According to GGA-PBEsol, a B-on-Si substitution (site 5 of 5) in C<sub>6</sub>Si<sub>5</sub>Sn (space group P3m1) (1/20 substitution) has an a-axis lattice constant of 3.136 Å, a unit-cell edge length c of 15.55 Å, an average nearest-neighbor distance at the 4-coordinate dopant site of 1.791 Å and a lattice volume change on a per-atom basis of -1.494 %.
According to GGA-PBE, Ga6PAs3Sb2 (space group P1) has an a-axis lattice constant of 4.152 Å, a cell parameter along the b axis of 7.191 Å and a unit-cell edge length c of 10.97 Å.